We ran r2SCAN+rVV10 on a top In atom (originally bonded to 6 F) carrying 2 py (py = pyridine) on (011̄2) surface of InF₃ (1.17 nm² cell) (remark: a state may be metastable; crowded by its periodic images) and found that its atomic charge of In from Bader analysis is 2.08 e, its total Bader charge of the ligands is 0.38 e, its displacement of the In atom away from the surface is 1.57 Å, its d_min(In–surface) is 2.08 Å and its number of unbroken bonds between the In atom and the surface is 4.
When In on Al's site in AlSb (space group F-43m) is calculated with r2SCAN+rVV10, the net atomic charge of In from Bader analysis, defect charge state 0 is 0.52 e.
We ran r2SCAN meta-GGA on indium on the aluminum site in Al₇GaN₈ (space group Cm, no. 8) (an ordered alloy, on the 2a site with 4 N neighbours at a mean 1.90 Å) and found that its net atomic charge of In from Bader analysis, defect charge state 0 is 1.57 e.
We ran r2SCAN+rVV10 on a top In atom (originally bonded to 5 O) carrying 3 dmae (the surface has 3 H on its O atoms; dmae = 2-dimethylaminoethoxide) on bare (111) facet of bixbyite-structured In₂O₃ (1.78 nm² cell) (remark: a state may be metastable; crowded by its periodic images) and found that its atomic charge of In from Bader analysis is 1.97 e, its total Bader charge of the ligands is -1.80 e, its displacement of the In atom away from the surface is 1.00 Å, its d_min(In–surface) is 2.15 Å and its number of unbroken bonds between the In atom and the surface is 3.
We ran r2SCAN+rVV10 on a neutral In atom on Ga's site in clean GaN(0001)-2×2 with Ga adatoms (1.05 nm² cell) and found that its Bader charge of the In atom (in an adatom's place) is 0.10 e, its Bader charge of the In atom (in the top atomic layer (a site that bears an adatom)) is 0.89 e, its Bader charge of the In atom (in the top atomic layer (a threefold site)) is 1.34 e, its Bader charge of the In atom (in the third atomic layer) is 1.56 e and its Bader charge of the In atom (in the fifth atomic layer) is 1.58 e.
We ran r2SCAN meta-GGA on indium on the tungsten site in O₃W (space group P2₁/c, no. 14) (remark: this charge state isn't settled) and found that its net atomic charge of In from Bader analysis, defect charge state +1 is 2.08 e, its net atomic charge of In from Bader analysis, defect charge state 0 is 2.10 e and its net atomic charge of In from Bader analysis, defect charge state -3 is 2.11 e.
We ran r2SCAN+rVV10 on a neutral In atom on Al's site in H-covered AlN(0001)-2×2 with N adatoms (1.00 nm² cell) (remark: charges from the smooth valence density) and found that its Bader charge of the In atom (in the top atomic layer (a covered site)) is 1.34 e, its Bader charge of the In atom (in the top atomic layer (a site that bears an adatom)) is 1.50 e, its Bader charge of the In atom (in the third atomic layer) is 1.50 e and its Bader charge of the In atom (in the fifth atomic layer) is 1.52 e.